Within DFT-r2SCAN, Zr8Ir5RhCo2 (No. 8) is found to have a density of states N(E) averaged over approximately EF ± 0.4 eV of 0.626 states/eV per atom and a ΔE_mix vs. Pm Zr4Rh3Co and Pm Zr4Ir3Co of -7.480 meV atom⁻¹.